Calculated properties

In experiments on ZnCl2 (I-42d), the refractive index is 1.713 (α, at 589 nm, higher of two principal indices). r²SCAN, of the electrons alone, at long wavelengths gives alpha-zinc(II) chloride a birefringence of 0.032 and an optical refractive index of 1.730.
HSE06, of the electrons alone, at long wavelengths gives LiTl2InF6 [Fm-3m] a birefringence of 0.000 and an optical refractive index of 1.690.
r²SCAN, of the electrons alone predicts that Rb2ThF6 [P-62m] has a birefringence of 0.029 and an optical refractive index of 1.522.
r²SCAN, of the electrons alone, at long wavelengths gives LaTlTe2 [R-3m, no. 166] a birefringence of 0.008 and an optical refractive index of 2.893.
r²SCAN, of the electrons alone, at long wavelengths gives ZnSb2 [P4_32_12, no. 96] a birefringence of 0.197 and an optical refractive index of 4.880.
Experiment gives Ga2O3 (C2/m) a refractive index of 1.92 (at 589 nm). r²SCAN, of the electrons alone gives Ga2O3 (gallium sesquioxide) [R3m, no. 160] a birefringence of 0.056 and an optical refractive index of 1.990.
r²SCAN, of the electrons alone, at long wavelengths predicts that Sr3As10P4 [P21/c] has a birefringence of 0.252 and an optical refractive index of 3.139.
As measured, CdCl2 (R-3m) has a refractive index of 1.714 (at 589 nm, least principal value). r²SCAN, of the electrons alone, at long wavelengths predicts that CdCl2 (cadmium dichloride) [R-3m, no. 166] has a birefringence of 0.155 and an optical refractive index of 1.798.
r²SCAN, of the electrons alone gives TlCuMgTe2 [I-4m2] a birefringence of 0.051 and an optical refractive index of 3.060.
r²SCAN, of the electrons alone, at long wavelengths gives Be2CsCl5 [P31m, no. 157] a birefringence of 0.041 and an optical refractive index of 1.651.
r²SCAN, of the electrons alone gives Pt2TeCl2 [Ibam, no. 72] a birefringence of 1.165 and an optical refractive index of 2.741.
Experimentally, HfS2 (P-3m1) has a refractive index of 2.49. r²SCAN, of the electrons alone, at long wavelengths gives CdI2-type hafnium(IV) sulfide a birefringence of 0.780 and an optical refractive index of 2.737.
r²SCAN, of the electrons alone, at long wavelengths predicts that ZrBr2 (zirconium(II) bromide) [C2/m, no. 12] has a birefringence of 2.518 and an optical refractive index of 3.251.
HSE06, of the electrons alone, at long wavelengths predicts that ZnCaTl2F6 [Fm-3m, no. 225] has a birefringence of 0.000 and an optical refractive index of 1.684.
r²SCAN, of the electrons alone, at long wavelengths gives TlSeCN [Pbcm, no. 57] a birefringence of 0.273 and an optical refractive index of 2.226.
r²SCAN, of the electrons alone predicts that VGa2TlSe6 [P1, no. 1] has a birefringence of 0.276 and an optical refractive index of 3.013.